When Ti dissolved in cubic RhAl (space group Pm-3m, #221) (Δμ_i ≤ 0 and vacancy E_f ≥ 0 as the only bounds on the rich limits, no limits from other compounds) is calculated with optB86b-vdW on r2SCAN geometries (remark: the same calculation in r2SCAN missed its lab check; this route is in doubt), the activation energy for Rh-vacancy-mediated diffusion at equilibrium under Rh-rich conditions, referenced to the most stable site is 8.75 eV and the equilibrium activation energy for diffusion by the Rh vacancy mechanism, relative to its most stable site (Al-rich limit) is 3.55 eV.
We ran harmonic transition-state theory on r2SCAN+rVV10//rev-vdW-DF2 on Ir(100): C2H6* → 2 CH3* (remark: the same calculation in rev-vdW-DF2 missed its lab check on barriers; only an estimate, as no saddle converged) and found that its log₁₀ of the forward rate constant k_f (s⁻¹) at 200 °C is -2.3, its log₁₀ of the forward rate constant k_f (s⁻¹) at 300 °C is 0.1, its log₁₀ of the forward rate constant k_f (s⁻¹) at 400 °C is 1.9, its log10 k_b (s⁻¹ per site, unit coverages) at 300 °C is -3.2 and its log10 of the reactive sticking coefficient at 300 °C is -10.5.
When H/Au(100) with 3.0 H atoms nm⁻² adsorbed on the originally clean surface (1.34 nm² surface cell) is calculated with r2SCAN+rVV10, the Bader charge state (average net charge) of newly added H attached to 2 Au is -0.07 e and the average H–Au distance for added H with 2 bonded Au neighbours is 1.762 Å.
When a Ga atom (bonded to 5 O at 1.86 to 2.21 Å) in amorphous In-Ga oxide (In:Ga = 1:5) (defect-free, quenched sample 6) is calculated with r2SCAN with semicore states (remark: such values missed their lab check; a learned potential made the glass; the sign means little, as η is near 1), the NQCC C_Q for Ga-71 is -21.9 MHz.
We ran rev-vdW-DF2 with HSE06 band edges on Gd replacing Mg in cubic ordered Mg0.75Cd0.25Te (space group P-43m, #215) (chemically ordered alloy, elemental reservoirs (Δμ_i = 0 for all species)) (remark: the guest's 4f shell is frozen; not checked against measurements) and found that its formation energy (E_F = E_g/2) is -0.31 eV and its stable charge state q at midgap E_F is 1 e.
When interstitial Ar diffusion in cubic Al (space group Fm-3m, #225) (stable configuration: substitutional Ar on the Al sublattice plus the ejected Al atom) is calculated with PBEsol on rescaled r2SCAN geometries (remark: not checked against measurements; the small cell strains the interstitial, raising its energy; the small cell strains the saddle, raising its energy; reaching this path from the most stable site may cost more), the 3D migration energy barrier E_m without zero-point correction is 0.64 eV and the ZPE-corrected 3D migration barrier (ZPE from r2SCAN) is 0.63 eV.
When the reaction Si-O + HBr → Si-Br + H-O of one molecule with one Si-O bond in low-k organosilicate glass (SiCOH) with a 1:3 CH3:Si ratio (Si30C10O55H30 supercell) (one 1.63 Å bond chosen for a low-energy final state, first coordination shell 3 O + 1 C around the attacked Si and 2 Si around the leaving O, whose bond angle is 151°) is calculated with PBE0-D3(BJ) on r2SCAN+rVV10 geometries (remark: the glass is a bond-switching model), the theoretical E_g(Γ) before the molecule arrives is 8.00 eV, the theoretical Γ–Γ gap of the periodic cell at the reactant-complex geometry is 7.15 eV, the theoretical zone-center band gap of the transition-state supercell is 6.39 eV and the theoretical band gap E_g of the simulation cell (Γ point, product) is 7.62 eV.
We ran r2SCAN on Cl_C at the Si core of the vacancy-type Frank partial in hexagonal SiC (space group P63mc, #186) (4H polytype, b = 1/4[0001], u = ⟨11-20⟩, stacking-fault plane (0001), lowest-energy core model found, linear defect density 1 per 12.3 Å) and found that its Cl nearest-neighbour distance at the dislocation core (q = +1) is 2.20 Å, its net atomic charge of Cl at the dislocation core from Löwdin population analysis, charge state +1 is 0.07 e, its separation between the most favourable binding site and the centre of the dislocation core in charge state +1 is 0.8 Å and its ΔV/V (Voronoi) of its most favorable site in the clean core (q = +1) is 8.6 %.
We ran r2SCAN+rVV10 on the band of the C-H stretch of CH3 bonded to N (the lower in wavenumber of 2 such; one mode per cell) at the reacting site after the step HfCp(NMe2)3 → Hf(C5H5)(NMe2)2* + NMe2* on bare buckled-dimer Si(100)-p(2×2) surface (cell area 1.2 nm²) (remark: the product may have lower forms) and found that its ω_harm is 2910 1/cm, its Morse-estimated fundamental ν_01 is 2770 1/cm and its harmonic frequency of the deuterated isotopologue (D replacing H) is 2096 1/cm.
When the reaction Ni(CH3N(CH2)CH2CH2N(CH3)CH3)Cl2* → NiCl2* + CH3N(CH2)CH2CH2N(CH3)CH3* on Al/Ni-terminated NiAl(110) is calculated with optB88-vdW//rev-vdW-DF2 (remark: the same calculation in rev-vdW-DF2 missed its lab check), the E_TS − E_IS, with the adsorbed reactant as initial state is 0.49 eV.
We ran optB88-vdW//rev-vdW-DF2 on SiH3Cl* ⟶ SiH3* + Cl* on a 9.2 nm⁻² Cl-precovered, Si-terminated TaSi2(10-12) surface (surface cell area 1.53 nm²) (remark: the same calculation in rev-vdW-DF2 missed its lab check on clean surfaces' barriers; the layer has a lower arrangement that the search missed; the barrier may be too high, as the path starts above the reactants' lowest state; the surface itself rearranges; counts from the reactant's rearranged layer; the top may be too high, as its layer is in a higher form than the reactant's; may include a further rebuilding of the surface; the layer is metastable) and found that its transition-state level on the energy profile, with the gas-phase reactant as zero is 2.60 eV.
When an O vacancy holding one H in amorphous In-Sb oxide (In:Sb = 5:1) (mean over sites, Fermi level at the conduction band minimum, against ½O2 and ½H2) is calculated with DD-PBE0 (remark: a learned potential made the glass; not checked against measurements; some of its traps are shallow in r2SCAN, and may ionise in a larger cell), the formation energy at charge -1 is 3.94 eV.
When a Ga atom (neighbours O at 1.82, 1.89 and 1.90 Å; H at 1.56 Å; nearest metal Zn at 2.83 Å; 1.56 Å from the defect) at interstitial H (charge -1; as H on metal; nearest metals Ga at 1.6 Å, Ga at 2.4 Å, Zn at 3.0 Å, Zn at 3.2 Å and Zn at 3.3 Å) in amorphous gallium-zinc oxide (1:2 Ga:Zn) is calculated with r2SCAN (remark: such values missed their lab check; a learned potential made the glass; usually not the lowest form at this charge; includes a lasting rearrangement of the glass), the NQCC C_Q for Ga-71 is 24.9 MHz and the quadrupolar asymmetry parameter η_Q is 0.72.
When an In atom (with a share of the trapped electrons; neighbours O at 2.17, 2.21, 2.23 and 2.28 Å; nearest metal In at 2.85 Å; 1.71 Å from the defect) at an O vacancy (charge 0; the missing O was bonded to 3 In and 1 Ga; nearest metals In at 1.7 Å, In at 2.3 Å, Ga at 2.5 Å, Ga at 2.8 Å and In at 2.8 Å) in amorphous mixed oxide of indium, gallium and zinc in the atomic proportions 2:3:1 is calculated with HSE06 ΔSCF on r2SCAN geometries (remark: not checked against measurements; a learned potential made the glass), the XPS chemical shift ΔE_b of the In 3d level relative to its mean in the defect-free film is -0.52 eV.
We ran ωB97M-V/SMD//B3LYP-D4 on the first intermediate in the aqueous cleavage of the Si-N bond of Si(CH3)(NH2)2-NHSiH3 (a cluster model of SiCN) by H3PO4 with H3O⁺ (3 further explicit waters, etchant at 1 mol/L, its parts already together, associative path; at this point: adduct) and found that its Si–N(leaving group) Wiberg bond index is 0.82, its IAO charge on the central Si atom is 1.67 e, its IAO partial charge of the leaving nitrogen atom is -1.17 e and its WBI(Si–O, new bond) is 0.61.
When initially bare Rh(100), after adsorbing 13.9 Cl per nm² (1.15 nm² cell) is calculated with rev-vdW-DF2//r2SCAN+rVV10 (remark: a rebuilt layer, which a real surface needn't reach; r2SCAN+rVV10 missed its lab check on level shifts; r2SCAN+rVV10's magnetism here may be an artefact), the electron work function is 6.80 eV and the work function shift with respect to the unmodified surface is 1.43 eV.